DFT results

Crystal  Space group  Case  Theory  Remark  Result
LiIBr2  P63/mmc  ε_[1-100] = +2%, uniaxial  r²SCAN  doubtful  orientationally averaged electronic relative permittivity εr,∞ 4.386; zero-frequency electronic refractive index (directional average) 2.094
BaAl3Si  I4mm  -  HSE06  doubtful: it includes the strain energy of another functional's geometry  enthalpy of formation -0.3 eV/atom
Ba2CuO3  Immm  -1.5% isotropic strain within the (001) plane  MACE-MPA-0 (machine-learned potential)  -  lowest Γ-point phonon frequency excluding acoustic modes (imaginary reported as negative) 87.26 1/cm
L12 titanium trialuminide  Pm-3m  -  BEEF-vdW  -  average DOS within approximately ±0.2 eV of the Fermi level 0.600 states/eV per atom; average vF 5.060 10⁵ m/s
TiSnS3Se  C2/m  -  HSE06  -  enthalpy of formation -0.8 eV/atom
ZrTaP  P-62m  -  PBEsol  -  ρ_calc 10.16 g/cm³; mean NN distance 2.615 Å; unit-cell parameter a 6.990 Å; cell length c 3.512 Å; average distance from the Ta site to its 12 nearest neighbors 2.877 Å
ScGaN2  R-3m  ε_[0001] = +2%, uniaxial  r²SCAN  doubtful: the pseudopotential, basis or grid may have caused an error  lowest Γ-point phonon frequency excluding acoustic modes (imaginary reported as negative) 110.5 1/cm
Pt4AlGa3Ge4  P-43m  ε_[001] = +2%, uniaxial  r²SCAN  -  ρ_calc 10.25 g/cm³; mean NN distance 2.570 Å; distance from aluminum to the closest atom in its first coordination shell 2.546 Å; first-shell Al bond distance (max.) 2.546 Å; average strain perpendicular to the loading direction -0.885 %
In2Ga2Al2SbAs5  P1  -  MACE-MPA-0 (machine-learned potential)  -  mean atomic volume 26 A^3/atom
Mg4Pt2GaGe  P-6m2  -  r²SCAN  -  mean atomic volume 18 A^3/atom
V2MoO8  Cmm2  under uniaxial strain of +2% in the [100] direction, other dimensions fixed  PBEsol  -  strain energy per atom 4.596 meV atom⁻¹; uniaxial normal stress (compression negative) 5.675 GPa
RaSnF6  R-3  at 12 GPa  r²SCAN+D3(BJ)  -  low-frequency dielectric constant 7